First-principles data

r2SCAN run on Cr3Ni (Pm-3n), biaxial ε_∥ = -1%, (001) plane finished: reflectance (589 nm) = 70.92 %, index of refraction at 589 nm = 3.568, extinction coefficient κ (λ = 589 nm) = 5.311, index of refraction at 193 nm = 0.809, extinction coefficient κ (λ = 193 nm) = 2.518
HSE06 run on Li2PtAl (F-43m) finished: computed band-gap energy = 0.00 eV